Compound; Symmetry; Functional; Energy of mixing from Cu6SnWSe8 and Cu6SnWS8 in the F-43m structure [meV/atom]
Cu6SnWSeS7; R3m, No. 160; HSE06; -1.606